Calculated properties

the Bethe-Salpeter equation (on r2SCAN's bands) gives hafnon (HfSiO4) an Eb^BSE (lowest singlet exciton) of 1.203 eV, an exciton singlet–triplet splitting of 130.6 meV and an offset above S1 of the lowest singlet exciton that is not optically dark of 1 meV. DFT-r2SCAN gives InTi3N2 (space group P63/mmc) a G of 119 GPa and a tensile modulus of 293 GPa. DFT-r2SCAN predicts that Cu2MnAl Heusler alloy has a max. atomic moment of 3.74 Bohr magnetons, a volume magnetization μ0M of 0.86 T, a modulus of the electron spin polarization P(EF) of 9 % and a lowest energy among non-FM spin configurations, referenced to FM of 95 meV per magnetic atom. As measured, it has an ordered moment of 4 μB (Heusler, for Mn) and a saturation magnetisation of 0.912 T (low temperature, T to 0 K). perturbation theory (r2SCAN) gives Mg2ZnAs2 (space group P3m1) (temperature: 900, bands: hse06, carriers: holes, doping: 19) an ion-clamped dielectric constant passed to AMSET of 10.8. DFT-r2SCAN predicts that V12CuGe3 (space group Pmmm) has a bulk modulus B of 158 GPa. DFT-r2SCAN predicts that Fe5GaAl2 (space group P4/mmm) has a max. atomic moment of 2.75 Bohr magnetons and a volume magnetization μ0M of 0.88 T. DFT-r2SCAN gives Lu2CdSe4 (space group Fd-3m) a ρ of 6.68 g/cm³, a decomposition energy (negative if stable) of -6 meV atom⁻¹ and a cohesive energy Ec of 4.55 eV per atom. In the lab, it shows a density of 6.76 g/cm³ (spinel, X-ray density). DFT-r2SCAN gives Ag5Zn4 (space group I4/mmm) a V/N of 15.8 Å3/atom. r2SCAN+U predicts that olivine MgNiSiO4 has a magnetization M of 0.00 μB/atom. Boltzmann equation in PBEsol gives Ag2MgGeSe4 (space group I-4) (temperature: 300) an isotropic average of κph at T = 300 K from the Peierls-Boltzmann equation at the PBEsol level of 0.58 W/m-K, a smallest principal value of the PBEsol BTE lattice thermal conductivity tensor at 300 K of 0.52 W/m-K, a PBEsol-BTE phonon thermal conductivity anisotropy factor (maximum/minimum) at T = 300 K of 1.18, a mean frequency-normalised phonon broadening at 300 K from Boltzmann transport with the PBEsol functional of 6.05 % and a ratio of off-diagonal to total phonon thermal conductivity at 300 K in a PBEsol BTE calculation of 21.16 %. HSE06+D3 predicts that ScGaS3 (space group Cmc2_1) has a theoretical electronic band gap of 1.83 eV. DFT-HSE06 gives CsCuSe2 (space group Pmmm) a theoretical electronic band gap of 0.00 eV.